Computed values

Q: What does DFT (r2SCAN) give for tetragonal HgPd2Zn in P4/mmm?
A: The formation energy per atom is -0.42 eV atom⁻¹.

Task: estimate the DFT-PBEsol result for tetragonal Ac2Ga5Hg2In in P-4m2.
Answer: formation energy per atom -0.48 eV atom⁻¹

Task: estimate the r2SCAN+rVV10 result for LiInBr4 in I-4.
Answer: formation energy per atom -1.21 eV atom⁻¹

Task: estimate the DFT-PBE result for La2RuIn in P4/mmm.
Answer: calculated E_gap 0.00 eV

Task: estimate the DFT (r2SCAN) result for rhombohedral BCTi2 in R-3m.
Answer: net magnetization 0.00 μ_B/atom

Q: What does r2SCAN+rVV10 give for Ca3GeSe4 in Pmn21?
A: The mass per unit volume is 4.12 g/cc, the energy relative to the most stable decomposition products is 16 meV per atom and the cohesive energy is 4.49 eV atom⁻¹.

Q: What does DFT (r2SCAN) give for cubic NaPPd in P213?
A: The net magnetization is 0.00 μ_B/atom.

Task: estimate the DFT (r2SCAN) result for YIrP in P213.
Answer: negative of the ratio of the real to the imaginary part of the permittivity at 633 nm 0.00, optical reflectance for 633 nm light 49 %, visible light transmission (VLT) at 10 nm film thickness 21 % and difference in reflectivity between polarization directions at a wavelength of 633 nm 0 points

Task: estimate the DFT (r2SCAN) result for rhombohedral AlCaN3Sn in R3m.
Answer: electronic dielectric permittivity εel (r2SCAN meta-GGA) 5.89

Task: estimate the PBEsol with the coupling to phonons result for KCu2As2 in I4/mmm.
Answer: electronic specific heat coefficient γ 4.59 mJ/(mol K²)

Task: estimate the DFT (r2SCAN) result for monoclinic BrCl3Pb in P21/c.
Answer: electronic contribution to the dielectric constant 4.51

When CdGeO3 (diopside type, C2/c) is measured, the density is 5.7 g/cm³ (direct density measurement).
Task: estimate the DFT (r2SCAN) result for rhombohedral cadmium metagermanate in R-3c.
Answer: mass per unit volume 7.52 g/cc, energy relative to the most stable decomposition products 90 meV per atom and cohesive energy 4.25 eV atom⁻¹

Q: What does r2SCAN+rVV10 give for monoclinic CsCuI4 in Cm?
A: The mass per unit volume is 4.62 g/cc, the energy relative to the most stable decomposition products is 144 meV per atom, the cohesive energy is 2.36 eV atom⁻¹ and the density of states at the Fermi level is 0.20 per eV per atom.

Q: What does r2SCAN+rVV10, from the Fermi surface give for TiTaTe4 in P2/m?
A: The mean plasma energy ħω_p is 3.47 eV.

Task: estimate the DFT (r2SCAN) result for the (311) surface of zinc-blende BP in F-43m (remark: may be polar).
Answer: specific surface energy 2.20 J/m2

Q: What does phonons at Γ and the response to a field (r2SCAN) give for trigonal Li2Rh2SSe3 in P3m1 (temperature: 300, bands: hse06, carriers: holes, doping: 19)?
A: The static dielectric constant used in AMSET is 19.1 and the effective polar phonon energy is 37 meV.